Simulation summary

a bilayer of GaSe-type In2SeTe (Te-In-In-Se from the bottom) on GaSe-type In2SeTe (Se-In-In-Te from the bottom) in AbbA BaaB stacking, sites lettered from the bottom, anions in capitals
functional: rev-vdW-DF2
remark: not checked against measurements
calculated energy band gap: 0.76 eV

TiSi₂(131) surface step SiH₃Br(ad) → SiH₃(ad) + Br(ad) (Strukturbericht C54, Si/Ti-terminated, cell edges a < b < c)
functional: r2SCAN+rVV10//rev-vdW-DF2
remark: not checked against measurements
reaction energy for separately adsorbed reactants and products: -1.26 eV

Ga₂O₃ in the amorphous phase, O atom (bonded to 3 Ga; 3.38 Å from the defect) at interstitial H (charge -1; as H on metal; nearest metals Ga at 1.6 Å, Ga at 1.9 Å, Ga at 2.9 Å, Ga at 3.0 Å and Ga at 3.4 Å)
functional: DFT-r2SCAN
remark: not checked against measurements; a learned potential made the glass; usually not the lowest form at this charge; includes a lasting rearrangement of the glass; without the cell's charged background, about 0.2 eV higher per unit of positive charge; with the core hole its sign may differ
O 1s XPS binding energy shift (initial-state approximation) referenced to the mean of all O sites in the defect-free film: -0.64 eV
change in the atom's initial-state O 1s binding energy on introducing the defect: -0.31 eV

a-InGaZnO (In:Ga:Zn = 1:1:2), O atom (bonded to 2 In and 2 Zn; 2.88 Å from the defect) at an O vacancy holding one H (charge +1; as H on metal; the missing O was bonded to 1 Ga and 3 Zn; nearest metals Zn at 1.8 Å, Zn at 1.8 Å, Zn at 2.2 Å, Ga at 2.7 Å and Zn at 3.3 Å)
functional: HSE06 on r2SCAN geometries
remark: such values missed their lab check; a learned potential made the glass
¹⁷O quadrupolar coupling constant C_Q: 1.70 MHz

As₂Se₃ glass, reaction As-Se + H2 → As-H + H-Se of one molecule with one As-Se bond, one bond selected for low E_TS, r = 2.44 Å, CN(attacked As) = 3 Se, CN(leaving Se) = 2 As, θ(As–Se–As) = 84°
functional: r2SCAN on r2SCAN+rVV10 geometries
remark: barely checked against measurements; a learned potential made the glass; other bonds change too; probably about 0.2 eV too low, to judge by coupled cluster on molecules
E_TS (vs. free gas + empty glass): 1.20 eV
E_TS − E(lowest state of the molecule beside the bond): 0.87 eV

(0001) face of wurtzite-structure ZnO after hydroxylation, carrying 5.6 OH bridges per nm², C atom (in C2H5Zn; bonded to 2 H, C and Zn) of reacted ZnEt2 (split into C2H5Zn (on O) and C2H5 (on Zn)), 0.92 nm⁻² coverage
functional: HSE06 ΔSCF on r2SCAN+rVV10 geometries
remark: its lab check passed, but had no case like this; the slab has an unscreened polarization field; the slab's own field lowers the top's lines by roughly 0.2 eV against the substrate's; other products may be lower
binding energy E_b of the carbon 1s level with respect to the vacuum level of the surface without adsorbates (calibrated to one measured line): 286.86 eV

AlI₃/RhAl(110) adsorption system (Al/Rh-terminated, precovered with 15.8 Rh atoms nm⁻²), periodic surface cell of 1.01 square nanometres
functional: optB88-vdW//rev-vdW-DF2
remark: the same calculation in rev-vdW-DF2 missed its lab check on clean surfaces; the surface itself rearranges; a bond is so stretched that an adsorbate may be little more than its pieces; an adsorbed state may be short-lived; it may split as it lands; a ligand has nearly left the adsorbed molecule
surface binding energy of the adsorbate, E_b (negative if bound): -4.79 eV

hydroxylated bixbyite In2O3(111), with 3.4 bridging OH per nm², C atom (in C2H6InO; bonded to 3 H and In) of the adsorbed product of the step O-InMe2* + H2O2 → O-InMe(OMe)* + H2O (earlier: InMe3 binds at O-H and loses Me as CH4), coverage 0.56 per nm²
functional: PBEsol ΔSCF on r2SCAN+rVV10 geometries
remark: its lab check passed, but had no case like this; the product may have lower forms
binding energy E_b of the carbon 1s level with respect to the vacuum level of the surface without adsorbates (calibrated to one measured line): 288.83 eV

the first transition state in the aqueous cleavage of the Si-O bond of SiF3-OSi(OH)3 (a cluster model of SiO2) by HF2⁻, 6 further explicit waters, etchant at 1 mol/L, associative path; at this point: Si-F forms
functional: ωB97M-V/SMD//B3LYP-D4
Wiberg bond index (WBI) for the Si-O bond to the departing group: 0.77
IAO charge on the central Si atom: 2.09 e
IAO charge q(O) of the leaving atom: -1.02 e
forming-bond Si–F Wiberg index: 0.18

monoclinic HfO₂, V_O-Y_Hf, on O bonded to 3 Hf at 2.08 Å on average, magnetization 0 μB per cell at charge -1 and 1 μB per cell at charge -2
functional: HISS + one-dimensional multiphonon theory with HSE06 coupling
remark: the pair isn't bound at some charges; such values missed their lab check badly, and real capture can be far faster
electron-capture cross section of the -1 charge state at 300 K, direct multiphonon process: 3e-18 cm²

intermediate in the addition VOCl₃(g) + BCl₃(g) → V(BCl₂O)Cl₄(g), spin singlet, original and newly formed bonds coexisting
functional: PW6B95-D3(BJ)//ωB97X-D3(BJ)
remark: not checked against measurements
H_rel (298 K, separated reactants as zero): 48.3 kJ mol⁻¹

α-cristobalite SiO2(101) with 4.9 single silanols per nm², reaction O-VCl3* + H2O + H2O → O-VCl2(OH)* + HCl + H2O (co-reactant's ligand exchange; following O-H* + VCl4 → O-VCl3* + HCl; the grafted V is bonded to one O and one OH of the surface), 1.63 nm² cell
functional: transition-state theory on RPBE//r2SCAN+rVV10
remark: r2SCAN+rVV10 missed its lab check on barriers; the products lie above the transition state
lg(k/s⁻¹), adsorbed state → TS, at 100 °C: 3.1
lg(k/s⁻¹), adsorbed state → TS, at 200 °C: 5.0
lg(k/s⁻¹), adsorbed state → TS, at 300 °C: 6.2
lg(k/s⁻¹), adsorbed state → TS, at 400 °C: 7.1